[GGA-PBEsol] In5GaP6 (P1), Si-on-P substitution (Si_P) (site 2 of 3), 1 in 18: calculated widest gap in the density of states around E_F = 0.635 eV, calculated energy gap between occupied and unoccupied states = 0.000 eV
[r²SCAN+rVV10] Na2BiInSe4 (P2/m): calculated widest gap in the density of states around E_F = 1.000 eV, calculated energy gap between occupied and unoccupied states = 1.000 eV
[HISS+SOC] ZrGeO4 (I41/a), Si substituting for O, 6.25% Si: calculated widest gap in the density of states around E_F = 3.112 eV, calculated energy gap between occupied and unoccupied states = 3.112 eV
[vdW-DF2] Ba3W2O9 (R-3c): calculated widest gap in the density of states around E_F = 3.543 eV, calculated energy gap between occupied and unoccupied states = 3.543 eV